First-principles data

- LaCuOTe in P4/nmm: HSE06 theoretical energy gap 2.3 eV; vs measured: band gap 2.3 eV (ZrCuSiAs type, direct)
- tetragonal Ba₂N₂Zn in I4/mmm: HSE06 with spin-orbit coupling theoretical energy gap 1.2 eV